Calculated properties

HSE06 predicts that a regular Si-O bond near the o-Hf0.5Zr0.5O2(100)/a-SiO2 interface (0.6 Å into the amorphous SiO2 from interface 1, total charge 0, reaction: among the atoms of Si-O + NH3, a step that breaks Hf-O, Hf-O and N-H and forms Hf-O and O-H) (remark: one path at one site in one model; a more direct path may be much lower; not checked against measurements) has an energy of the transition state with respect to the neutral site plus free NH3 of 1.33 eV.

LAK with a full core hole on r2SCAN geometries predicts that an O atom (neighbours Ga at 1.85 Å (which has 4 O), Ga at 1.86 Å (5 O), Ga at 1.92 Å (5 O)) in a-Ga-Zn-O (cation ratio Ga:Zn = 5:1) (pristine, quenched model 5, 1 eV broadening, energies calibrated against the measured ZnO peak) (remark: not checked against measurements; a learned potential made the glass) has an O K-edge σ_abs at peak 1 of 4 of 0.81 Mb, a X-ray absorption cross-section σ at the 2nd of 4 O K-edge peaks of 0.93 Mb, a peak absorption cross section σ_peak at the oxygen K edge (3rd peak out of 4) of 0.64 Mb and a σ_peak (O K-edge, peak 4 of 4) of 0.61 Mb.

r2SCAN+rVV10 gives the reaction Si-C + HCl → Si-Cl + H-C of one molecule with one Si-C bond in hydrogenated amorphous silicon carbonitride (SiCN:H) with 21% H (modelled as Si46N32C26H28) (at one 1.94 Å bond picked for a low transition state, with the attacked Si bonded to 2 N and 2 C, and the leaving C to 4 Si at angles of 85°, 91° and 134° to the bond) (remark: the glass is a bond-switching model; this glass's gap and easiest reactions may be those of defects) a calculated supercell bandgap at the Γ point prior to insertion of the molecule of 1.75 eV, a calculated zone-centre energy gap of the cell before the neighbouring molecule reacts of 1.79 eV and a calculated product-state energy gap of the cell at the Gamma point of 1.89 eV.

harmonic transition-state theory on optB88-vdW//rev-vdW-DF2 gives the reaction Mo((CH3)3CN)2(N(CH3)2)2* → Mo((CH3)3CN)2(N(CH3)2)* + N(CH3)2* on Mo(321) precovered with 7.8 O per nm² (surface cell area 1.67 nm²) (remark: the same calculation in rev-vdW-DF2 missed its lab check on clean surfaces' barriers; the layer rearranges into a higher form than its reference, and a lower one may exist; it may split as it lands; may be too fast, as any rise to the separated fragments isn't counted) a log10 of the rate constant of the forward reaction in s⁻¹ at 200 °C of 6.9, a log10 of the rate constant of the forward reaction in s⁻¹ at 300 °C of 8.0 and a log10 of the rate constant of the forward reaction in s⁻¹ at 400 °C of 8.8.

r2SCAN on r2SCAN+rVV10 geometries gives an O atom (in C3H8O2Ti; bonded to H and Ti; accepting an H bond from O, donating an H bond to O) of the adsorbed product of the step (O)2Ti(OiPr)2* + H2O → (O)2Ti(OH)(OiPr)* + iPrOH (earlier: Ti(OiPr)4 binds at O-H and loses OiPr as iPrOH, then the grafted group loses OiPr as iPrOH to another O-H) on (001)-oriented anatase TiO2 after surface hydroxylation (4.7 × 10¹⁴ terminal OH groups/cm²) (coverage = 0.78/nm2) (remark: the real surface's full reconstruction is left out; the product may have lower forms) an O Bader charge (ground state) of -1.23 e, a Bader charge on O in the core-hole state, including the charge of the hole of -0.76 e and an increase in the adsorbate's Bader electron population with the core hole (an overestimate of the charge transfer) of 0.27.

r2SCAN predicts that a substitutional carbon impurity at the arsenic site complexed with a substitutional selenium impurity at the arsenic site in cubic GaAs (charge 0, atom: Ga with 1 C at 2.02 Å, 2 As at 2.49 Å and 1 Se at 2.69 Å, 2.0 Å from the defect) has a net Bader charge on Ga in the ground state of 0.85 e and a shift in the QTAIM atomic charge of Ga from its value in the defect-free crystal of 0.18 e.

r2SCAN predicts that cubic InAs [F-43m] ([100] tensile test at a constant confining pressure of 8 GPa, other stresses relaxed, stress and strain measured from the hydrostatically compressed state) (remark: past the first instability in r2SCAN) has a transverse strain ε_[010] under an applied tensile strain of 20% of -6.7 %, a transverse strain ε_[010] under an applied tensile strain of 22.5% of -7.4 %, a transverse strain ε_[010] under an applied tensile strain of 25% of -8.2 %, a transverse strain ε_[010] under an applied tensile strain of 27.5% of -9.0 %, a transverse strain ε_[010] under an applied tensile strain of 30% of -10.0 % and a transverse strain ε_[010] under an applied tensile strain of 31.2% of -10.6 %.

RPBE gives an isolated Pt adatom at the B-type step (triangular microfacet) on Ag(111) (remark: the same calculation in r2SCAN+rVV10 missed its lab check on barriers; the adatom is metastable, as it's lower once it enters or rearranges the surface) an upper-terrace surface diffusion activation energy, hop mechanism of 0.045 eV, an energy barrier for hops parallel to the step, at its lower edge of 0.446 eV, a downhill hopping barrier across the step, from the upper edge of 0.713 eV, an Ehrlich–Schwöbel barrier via hopping (saddle-point energy at the step minus that on the terrace) of 0.587 eV, a step-edge exchange barrier for downward transport, referenced to the adatom at the upper edge of 0.006 eV and a ΔEES for the exchange mechanism, ETS(descent) − ETS(terrace) of -0.120 eV.

HISS predicts that a substitutional gold impurity at the zirconium site in monoclinic ZrO2 (M_tot = 1 μ_B at q = -2, M_tot = 0 μ_B at q = -3, metastable state at q = -3) (remark: the host also self-traps holes; such values missed their lab check) has a vertical emission energy for radiative capture of a hole by the defect in charge state -3 of 2.76 eV and an optical ionization energy (vertical) for hole detrapping from charge -2 of 5.80 eV.

r2SCAN ΔSCF on r2SCAN+rVV10 geometries predicts that a C atom (bonded to 2 H, N and C; one of 4 alike) of intact adsorbed SiH2(NEt2)2 on bare Ru(0001) slab (coverage = 0.63/nm2) (remark: its lab check passed, but had no case like this; at best metastable, as a reacted form is lower) has a C 1s core-level binding energy relative to EF (calibrated against one experimental peak) of 285.15 eV.

r2SCAN+rVV10 gives bare TiO2-terminated tetragonal SrTiO3(001) after adsorption of 0.8 HBr per nm² (1.21 nm² surface cell) a shift of the vacuum level from the unmodified surface, relative to the potential deep in the slab of 0.66 eV.

r2SCAN+rVV10//rev-vdW-DF2 predicts that the reaction 21/4 ZrSi2(s) + ZrCpCl3(g) → 11/2 ZrSi(s) + 5 SiC(s) + 3/4 ZrCl4(g) + 5/2 H2(g) (remark: this method missed its lab check, putting depositions too far uphill) has a ΔE_elec of reaction of -2.78 eV, a free energy change of the reaction at 200 °C, 1 bar of each gas of -4.14 eV, a free energy change of the reaction at 300 °C, 1 bar of each gas of -4.31 eV and a free energy change of the reaction at 400 °C, 1 bar of each gas of -4.47 eV.

PBEsol ΔSCF on r2SCAN+rVV10 geometries gives a C atom (in C4H12NSi; bonded to 3 H and C; one of 2 alike) of the adsorbed product of the step O-H* + SiH2(NEt2)2 → O-SiH2(NEt2)* + HNEt2 on hydroxyl-covered monoclinic HfO2(-111) with OH densities of 2.3 nm⁻² (terminal) and 2.3 nm⁻² (bridging) (coverage = 0.76/nm2) (remark: not checked against measurements; the product may have lower forms) a ΔBE(C 1s) relative to the C bonded to 3 H and C in gaseous bis(diethylamino)silane of -0.47 eV.

r2SCAN+rVV10 gives the band of the Si-N stretch of NH2 bonded to Si (3 modes per cell) at the reacting site before the step N-H* + Hf(NMe2)4 → N-Hf(NMe2)3* + HNMe2 on amorphous Si3N4 surface terminated with 4.3 NH2 and 4.3 NH groups per nm² (cell area 1.2 nm²) (remark: not checked against measurements; one small patch, and a learned potential made the glass) an infrared intensity I⊥ (per cell, field perpendicular to the surface plane) of 66 km/mol.

binary-encounter-Bethe (BEB) theory on G0W0 levels//ωB97X-D3(BJ) predicts that gaseous GeH2(SiH3) (name: dihydrido(silyl)germanium) (remark: not checked against measurements) has an electron-impact total ionization cross section (TICS) at 10 eV of 0.304 Å², an electron-impact total ionization cross section (TICS) at 12 eV of 0.805 Å², an electron-impact total ionization cross section (TICS) at 15 eV of 2.40 Å², an electron-impact total ionization cross section (TICS) at 20 eV of 4.95 Å², an electron-impact total ionization cross section (TICS) at 30 eV of 8.06 Å² and an electron-impact total ionization cross section (TICS) at 50 eV of 9.65 Å².

harmonic transition-state theory on optB88-vdW//rev-vdW-DF2 gives the reaction Ir(C2H4)(Cp)* → Ir(Cp)* + C2H4* on Ir(211) (remark: the same calculation in rev-vdW-DF2 missed its lab check on barriers; an adsorbate's ring lies on the surface, and has nearly left its metal) a log10 of the rate constant of the forward reaction in s⁻¹ at 200 °C of 10.9, a log10 of the rate constant of the forward reaction in s⁻¹ at 300 °C of 11.4 and a log10 of the rate constant of the forward reaction in s⁻¹ at 400 °C of 11.7.

HSE06 predicts that a substitutional tungsten impurity at the hafnium site complexed with an oxygen monovacancy in HfZrO4 [Pc] (polar orthorhombic phase, Hf and Zr in alternate (001) planes, charge +3, spin 1/2, on the O site with 2 Hf and 2 Zr at a mean 2.19 Å, about C1 symmetry, nucleus: O with 1 W at 1.96 Å, 1 Hf at 2.07 Å and 1 Zr at 2.23 Å, 1.96 Å from the atom with the most spin) has an isotropic ¹⁷O HFCC of 2.10 MHz, a ¹⁷O anisotropic hfi parameter (A∥ − a)/2 of -5.35 MHz, an e²qQ/h for ¹⁷O of -2.01 MHz, a ηQ of 0.45, a Voronoi spin population of the atom of 0.038 electrons and a p-orbital spin population in the atom's PAW sphere of 0.010 electrons.

LAK on r2SCAN geometries predicts that a Ga atom (bonded to 4 O; 3.88 Å from the defect) at an O vacancy holding one H (charge +1; as H on metal; the missing O was bonded to 3 Ga; nearest metals Ga at 1.8 Å, Ga at 1.9 Å, Ga at 2.9 Å, Ga at 3.5 Å and Zn at 3.5 Å) in a-Ga-Zn-O (cation ratio Ga:Zn = 2:1) (remark: such values missed their lab check; a learned potential made the glass) has a ⁷¹Ga quadrupole coupling constant (C_Q) of 21.9 MHz.

LAK on r2SCAN geometries predicts that an O atom (bonded to 1 Ga and 2 Zn; 2.88 Å from the defect) at an O vacancy holding one H (charge -1; as H on metal; the missing O was bonded to 1 In, 1 Ga and 2 Zn; nearest metals Ga at 1.7 Å, Zn at 1.9 Å, In at 2.1 Å, Zn at 2.2 Å and Zn at 3.4 Å) in amorphous InGaZnO4 (cooled at 270 K/ps) (remark: such values missed their lab check; a learned potential made the glass; metals trap two of the electrons, and in HSE06 such forms are almost never as stable as charge +1) has an oxygen-17 quadrupolar coupling C_Q of 3.41 MHz.

r2SCAN+rVV10 gives single Si atom on free-standing 1H-MoS2 (monolayer), two S vacancies, one per face, at the shortest possible distance (remark: r2SCAN+rVV10 missed the one such barrier measured; bonds of the sheet break open) an E(TS) − E(sheet) − E(free atom) for passage through the sheet of -1.72 eV.

HSE06 on r2SCAN geometries gives the P-4m2 phase of GaAlAs2 in which carbon substitutes for 6.25% of the arsenic atoms (1.4×10²¹ dopants per cm³) (non-SOC calculation, ordered alloy host at its undoped r2SCAN lattice constants, periodic neutral impurity array) (remark: not checked against measurements) a free-hole-to-acceptor ratio p/NA of 1 and a calculated Eg (undoped host) of 1.824 eV.

optB86b-vdW on r2SCAN geometries gives diffusion of interstitial molybdenum in cubic RuSi [Pm-3m] (remark: not checked against measurements) an energy of the true interstitial relative to the lowest-energy configuration, in which it occupies a host site of 0.75 eV.

optB86b-vdW on r2SCAN geometries gives niobium diffusion by exchange with a vacancy in cubic NiAl [Pm-3m] (replacing nickel, with a nickel-site vacancy as its partner) (remark: the same calculation in r2SCAN missed its lab check; an upper bound) a Q at fixed vacancy concentration of 2.35 eV.

r2SCAN predicts that Si-substituted GaAlAs2 (P-4m2, 3.12% of Ga atoms replaced, dopant density 3.4×10²⁰ cm⁻³) (ordered alloy, neutral dopants in a periodic supercell, undoped r2SCAN lattice parameters) (remark: not checked against measurements) has a shift of the Fermi level relative to the conduction band edge due to spin-orbit coupling (rigid-band undoped host, same electron count) of -0.001 eV.

HSE06 on r2SCAN geometries predicts that a Ga atom (bonded to 4 O; 3.55 Å from the defect) at an O vacancy holding one H (charge -1; as H on metal; the missing O was bonded to 1 Ga and 3 Zn; nearest metals Ga at 1.7 Å, Zn at 1.9 Å, Zn at 2.1 Å, Zn at 2.3 Å and Ga at 3.5 Å) in amorphous Ga-Zn oxide (Ga:Zn = 1:2) (remark: such values missed their lab check; a learned potential made the glass; metals trap two of the electrons, and in HSE06 such forms are almost never as stable as charge +1) has a ⁷¹Ga quadrupole coupling constant (C_Q) of -4.3 MHz.

r2SCAN predicts that an O atom (bonded to 3 In and 1 Zn; 3.56 Å from the defect) at an O vacancy with one H 3.6 Å away (charge -1; as H on metal; the missing O was bonded to 2 In, 1 Ga and 1 Zn; the metals nearest to the vacant site are Zn at 1.8 Å, In at 1.8 Å, Zn at 2.5 Å, In at 2.7 Å and In at 3.5 Å) in amorphous InGaZnO_x (In/Ga/Zn molar ratio 4/1/1) (remark: not checked against measurements; a learned potential made the glass; it may ionize in a larger cell; metals trap two of the electrons, and in HSE06 such forms are almost never as stable as charge +1; without the cell's charged background, about 0.2 eV higher per unit of positive charge; with the core hole its sign may differ) has an O 1s binding energy shift in the initial-state approximation, relative to the O mean in the pristine film of 0.38 eV and an O 1s binding energy shift in the initial-state approximation, relative to the same atom without the defect of 0.20 eV.

DD-PBE0 on HSE06 geometries predicts that a substitutional phosphorus impurity at the nitrogen site complexed with a beryllium interstitial defect in wurtzite GaN [P63mc] (charge +1, spin 1/2, about Cs symmetry, nucleus: Ga with 4 N at 1.93 to 1.97 Å, 3.88 Å from the atom with the most spin) (remark: this charge is never the stable one) has a ⁶⁹Ga nuclear quadrupole coupling eQV_zz/h of 9.34 MHz and a Voronoi spin population of the atom of 0.006 electrons.

r2SCAN predicts that an O atom (bonded to 1 In, 1 Ga and 1 Zn; 1.84 Å from the defect) at interstitial H (charge -1; as a hydroxyl; nearest metals Zn at 2.3 Å, Zn at 2.4 Å, Ga at 2.6 Å, In at 2.6 Å and In at 3.0 Å) in amorphous InGaZnO_x (In/Ga/Zn molar ratio 1/3/2) (remark: not checked against measurements; a learned potential made the glass; metals trap two of the electrons, and in HSE06 such forms are almost never as stable as charge +1; without the cell's charged background, about 0.2 eV higher per unit of positive charge; with the core hole its sign may differ) has an O 1s binding energy shift in the initial-state approximation, relative to the O mean in the pristine film of -0.46 eV and an O 1s binding energy shift in the initial-state approximation, relative to the same atom without the defect of 0.09 eV.

G0W0@r2SCAN + r2SCAN relaxation energies predicts that a substitutional indium impurity at the lanthanum site in rhombohedral perovskite LaAlO3 (remark: r2SCAN misplaces the host's 4f levels; the host's gap may be too narrow; not converged with the cell's size; not checked against measurements) has a (0/2-) charge transition level above the VBM of 3.59 eV.

r2SCAN+rVV10 gives a shorted capacitor of polar (Pca21) Hf0.5Zr0.5O2 (001) between Ti-ended TiN(111) electrodes (8 cation planes thick, ordered alloy, rock-salt TiN strained to fit the film, abrupt single-domain model, polarization counted from cubic fluorite, with Ru in place of the metal of the electrode's first plane at its top interface, polarized toward the top interface) (remark: not checked against measurements) an out-of-plane polarization ratio P_mid-film/P_bulk of 125 %.

HSE06 on r2SCAN+rVV10 geometries gives (In, Y)-codoped w-AlN with In on 16.7% and Y on 16.7% of cation sites (zero stress, one Al32In8Y8N48 SQS supercell, coherent switching path through the planar layered-hexagonal structure) a calculated VBM–CBM gap (at the transition state) of 2.77 eV.

rev-vdW-DF2 predicts that atomic F adsorbed on Si-terminated tetragonal WSi2(112) precovered with 4.8 O per nm² (1.24 nm² cell) (remark: the surface itself rearranges) has an adsorbate net charge from Bader charge analysis of -0.86 e, a work-function difference between the surface with and without the adsorbate of 0.10 eV and a maximum harmonic vibrational wavenumber of the adsorbate of 646 1/cm.